At the r2SCAN level, Re substituting for Ga in zincblende gallium phosphide (in its lowest form at each charge) (remark: not checked against measurements) shows a lowest principal value of the elastic dipole tensor for q = -1, E_F = E_VBM (positive = expansive) of -2.2 eV, an intermediate principal double-force moment of the defect (elastic dipole, positive = expansive), charge -1, Fermi level at the top of the valence band of -2.2 eV and an elastic dipole tensor, max. principal value (q = -1, E_F at VBM, > 0 for expansion) of 1.4 eV.
According to ωB97X-D3(BJ), the reactant complex of the gas-phase protolysis Ir(cod)Cp + HCOOH → Ir(HCOO)(cod) + CpH (singlet; cod: 1,5-cyclooctadiene) has an entropy change from the isolated reactants at 298 K and 1 bar of -162.3 J/(mol K) and a sum of Hirshfeld charges on the atoms of the first reactant of 0.05 e.
According to HSE06, carbon interstitial close to the amorphous HfO₂/amorphous InGaZn₄O₇ interface (4.3 Å into the amorphous HfO2 from interface 1, bonded to 3 O at charge +4, bonded to 1 Hf + 2 O at charge +2) (remark: one site in one model) has a net spin moment, q = +3 of 1 μ_B, a shortest bond length of the C atom, to O, charge state +3 of 1.292 Å, an intrinsic atomic orbital (IAO) partial charge of C in charge state +3 of 0.43 e and a highest Hirshfeld atomic spin density, on C, q = +3 of 0.42 μ_B.
According to r2SCAN+rVV10, GeH₄ on the Si₀.₅Ge₀.₅(100) surface bearing OH on Si and H on Ge of every dimer in the alternate-side configuration (coverage 0.82 per nm², intact) (remark: one random arrangement of the alloy) has a closest nonbonded contact between adsorbate Ge and surface O of 3.03 Å and a largest change in Ge–H bond distance upon adsorption of 0.019 Å.
According to B3LYP-D4/C-PCM, the second intermediate in the aqueous cleavage of the Si-N bond of SiF3-NHSi(NH2)3 (a cluster model of silicon nitride) by HF2⁻ (3 further explicit waters, etchant at 1 mol/L, associative path; at this point: adduct) has a distance between the central Si and the leaving N of 1.854 Å.
According to r2SCAN+rVV10, the reaction O-H* + VO(OiPr)3 → O-VO(OiPr)2* + iPrOH (first ligand exchange) on hydroxyl-covered α-Al₂O₃(0001) surface bearing 15.3 bridging OH groups nm⁻² (1.37 nm² cell) has a ZPE shift of the forward reaction barrier, from the adsorbed state of -0.09 eV, a ΔZPE of the transition state relative to the separated reactants of -0.10 eV, a ΔZPE_ads before reaction of 0.00 eV and a ZPE correction to the reaction energy, separated reactants → separated products of -0.01 eV.
At the PBEsol on HSE06 geometries level, F substituting for O next to N substituting for O in zircon-type hafnium silicate (charge -1, spin 1/2, about Cs symmetry, nucleus: Si with 4 O at 1.64 to 1.68 Å and 1 Si at 2.64 Å, 2.64 Å from the atom with the most spin) (remark: this charge is never the stable one) shows a spin-up minus spin-down electron count in the atom's Voronoi cell of 0.131 electrons.
At the PBE0-D3(BJ)//ωB97X-D3(BJ) level, the gas-phase ion-pair formation e⁻ + TePh2 → TePh⁻ + Ph⁺ + e⁻ (remark: not checked against measurements) shows a thermodynamic threshold (T = 0 K) of 8.85 eV.
At the binary-encounter-Bethe (BEB) theory on G0W0 levels//ωB97X-D3(BJ) level, gaseous SF5Cl (name: chloropentafluorosulfur) (remark: not checked against measurements) shows a total electron impact ionisation cross-section at 200 eV of 9.97 Å², a total electron impact ionisation cross-section at 500 eV of 6.50 Å² and a total electron impact ionisation cross-section at 1000 eV of 4.11 Å².
At the r2SCAN level, Bi migration by the vacancy mechanism in IrSi (Pnma) (on Si's site, paired with a vacancy of Si, axes b < a < c) (remark: not checked against measurements; an upper bound; activation energies built on it missed their lab check) shows a migration energy along [010] of 1.58 eV, an upper bound on the barrier to 3D long-range migration, E_m of 3.46 eV and an energy of the highest solute–vacancy exchange transition state above the lowest-energy solute–vacancy pair of 1.15 eV.
According to LAK on r2SCAN geometries, an O atom (bonded to 3 Zn; 3.86 Å from the defect) at interstitial H (charge +1; as a hydroxyl; nearest metals Zn at 2.5 Å, Zn at 2.5 Å, Zn at 2.6 Å, Ga at 3.1 Å and In at 3.6 Å) in a-In–Ga–Zn–O with cation ratio In:Ga:Zn = 1:3:6 (remark: such values missed their lab check; a learned potential made the glass; includes a lasting rearrangement of the glass) has an oxygen-17 quadrupolar coupling C_Q of 3.88 MHz.
At the r2SCAN level, diffusion of the pair of substitutional Al and a vacancy on Ti sites along the (011) twin boundary in C54 TiSi2 (with a the shortest axis and c the longest) (remark: not checked against measurements) shows an energy of the defect at the boundary minus that of the same defect in bulk TiSi₂ of -1.01 eV.